First-principles data

mikasaite (Fe2(SO4)3) was studied in r2SCAN+U, where its largest atomic moment equals 4.08 μB, its magnetisation equals 0.00 T and its lead of parallel spins over the best other order equals -18 meV per magnetic atom. Measurements on Fe2(SO4)3 (monoclinic, P21/c) find an ordered moment of 4.52 μB (for Fe, 4.2 K, both Fe sites constrained equal, powder neutron diffraction).
Within r2SCAN+U, NiFeF6 (P21/c) is found to have a density of 4.12 g/cm³ and an energy above competing phases of 21 meV/atom.
Zr2Ta3Os3Ir2 (Immm) was studied in DFT (PBE), where its bulk modulus equals 230 GPa.
Within r2SCAN meta-GGA, L21 Co2ZnGe is found to have a magnetic moment of 0.00 μB/atom.
Within GW (G0W0@HSE06), Cs2H17 (Pmm2) is found to have a theoretical band gap of 5.75 eV.
Within r2SCAN meta-GGA, LuCo2P2 (I4/mmm) is found to have a shear modulus of 111.2 GPa and a Young's modulus of 274 GPa.
CsPO3 (Pnma) was studied in r2SCAN meta-GGA, where its volume equals 19.8 Å³/atom.
Within r2SCAN meta-GGA, EuB2O2F4 (P1) (remark: the magnetic order is undecided) is found to have a magnetic moment of 0.78 μB/atom.
Within r2SCAN+rVV10, MgIn2Se4 (I-4) is found to have a density of 4.80 g/cm³, an energy above competing phases of 11 meV/atom and a cohesive energy of 3.47 eV/atom.
PrPt3Si (P4mm) was studied in DFT (PBE), where its bulk modulus equals 152 GPa.
Within r2SCAN meta-GGA, ScRu4Si3 (P4/mmm) is found to have a magnetic moment of 0.00 μB/atom.
TaOs3 (Pm-3m) was studied in r2SCAN meta-GGA, where its density equals 20.94 g/cm³, its cohesive energy equals 8.23 eV/atom and its states at Fermi level equals 0.97 per eV per atom.
In2TiBr6 (P4/mnc) was studied in r2SCAN meta-GGA, where its theoretical least direct gap equals 1.25 eV.
Within r2SCAN+U, Li4CrBr6F (F-43m) is found to have a volume of 25.2 Å³/atom.
SrCaCu (Pnma) was studied in DFT (PBE), where its formation energy equals -0.04 eV/atom.
Ca6GaBi2 (P-62m) was studied in r2SCAN+rVV10, where its density equals 4.26 g/cm³, its cohesive energy equals 3.12 eV/atom and its states at Fermi level equals 0.298 per eV per atom.
Within r2SCAN meta-GGA, KGdSiS4 (P21) is found to have a density of 3.33 g/cm³, an energy above competing phases of -45 meV/atom and a cohesive energy of 4.69 eV/atom.
Au3In (P63/mmc) was studied in r2SCAN meta-GGA, where its density equals 15.85 g/cm³, its cohesive energy equals 3.30 eV/atom and its states at Fermi level equals 0.33 per eV per atom.
Within r2SCAN meta-GGA, Ni2PdF6 (P42/mnm) is found to have a formation energy of -1.96 eV/atom.
Within r2SCAN meta-GGA, CaFe2N3 (Cmc21) is found to have a density of 4.30 g/cm³, a cohesive energy of 4.74 eV/atom and a states at Fermi level of 0.34 per eV per atom.
Within r2SCAN+rVV10, RbTl2SbF6 (P1) is found to have a volume of 19.5 Å³/atom.
Within DFT (PBE), CrTiS2 (P-3m1) is found to have a density of 4.59 g/cm³, an energy above competing phases of 103 meV/atom, a cohesive energy of 4.86 eV/atom and a states at Fermi level of 0.55 per eV per atom.
Within RPBE, Ti2ZnN MAX phase (compare: structure) is found to have a volume in RPBE of 13.57 Å³ per atom and a formation energy in RPBE of -0.935 eV per atom.
Within r2SCAN+U+rVV10, Bi2MnGaO6 (Cm) is found to have a formation energy of -1.70 eV/atom.
BaMn2As2 (I4/mmm) was studied in DFT (PBE), where its volume equals 22.4 Å³/atom.
Within DFT (PBE), Zr2Ta3Cl2 (P-4m2) is found to have a theoretical band gap of 0.00 eV.
Within the Bethe-Salpeter equation (on r2SCAN's bands), Cs2HfF6 (Fm-3m) (gap: HSE06) is found to have a binding energy of the lowest singlet exciton by the Bethe-Salpeter equation of 3.431 eV, a height of the first bright exciton above the lowest singlet of 91 meV, a separation of the lowest singlet from the first that isn't dark of 91 meV, a total oscillator strength of the first bright exciton of 0.63 per nm³, a best-polarised oscillator strength of the first bright exciton of 0.6 per nm³ and a height of the lowest singlet exciton above the lowest triplet of 357.4 meV.
Within r2SCAN+rVV10, V8O7Cl2 (P-3m1) is found to have a largest atomic moment of 2.09 μB, a magnetisation of 0.00 T and a lead of parallel spins over the best other order of -443 meV per magnetic atom.
Within HSE06 hybrid DFT, vacancy-ordered double perovskite Rb2PbCl6 (Fm-3m) is found to have a magnetic moment of 0.00 μB/atom.
Bi2RhS4Br (C2/m) was studied in r2SCAN+D3, where its volume equals 23.9 Å³/atom.
Within DFT (PBE), PbSiF6 (P312) is found to have a formation energy of -2.88 eV/atom.
Within HSE06 hybrid DFT, KSb (P21/c) is found to have a theoretical least direct gap of 1.25 eV. In the lab, it shows a band gap of 0.9 eV.